DFT results

Crystal  System  Theory  Remark  Stable charge across the gap of GaAs [e]
N-decorated As vacancy near the Al₂O₃ interface on the Ga-terminated GaAs(001) surface  1.7 Å into the GaAs from interface 1, the upper cation-terminated (001) face of GaAs against Al2O3  r2SCAN  one site in one model; shallow levels aren't counted  0.00